Calculations on Mg incorporated on the Al sublattice in w-aluminum nitride with the study of a defect in DD-RSH-CAM (with r2SCAN's lattice and size correction) yield a defect's acceptor level by DD-RSH-CAM, above the valence-band top of 1.36 eV and a defect's deepest level by DD-RSH-CAM, from the nearer band edge of 1.36 eV.
With the study of a defect in DD-RSH-CAM (with r2SCAN's lattice and size correction), we obtain for interstitial Ag in B4C (boron carbide) (space group Cm) a defect's acceptor level by DD-RSH-CAM, above the valence-band top of 2.83 eV.
With the study of a defect in DD-RSH-CAM (in r2SCAN+rVV10's lattice), we obtain for Li incorporated on the Ge sublattice in Ag2GeTe2Se (space group Cmc2_1) a defect's acceptor level by DD-RSH-CAM, above the valence-band top of 0.37 eV and a defect's deepest level by DD-RSH-CAM, from the nearer band edge of 0.37 eV.
With the study of a defect in DD-RSH-CAM (with r2SCAN+rVV10's lattice and size correction), we obtain for interstitial O in mercury zinc telluride HgZn3Te4 (space group Pmn2_1) a defect's acceptor level by DD-RSH-CAM, above the valence-band top of 1.33 eV and a defect's deepest level by DD-RSH-CAM, from the nearer band edge of 0.76 eV.
Calculations on interstitial H in Ge8Se7S (space group P-1) with the study of a defect in DD-RSH-CAM (with r2SCAN+rVV10's lattice and size correction) yield a defect's acceptor level by DD-RSH-CAM, above the valence-band top of 0.84 eV, a defect's deepest level by DD-RSH-CAM, from the nearer band edge of 0.57 eV, an interstitial hydrogen's donor level below the conduction-band bottom, by DD-RSH-CAM of 0.57 eV and a formation energy of interstitial H⁺ at the valence-band top, from H2 gas, by DD-RSH-CAM of 0.73 eV.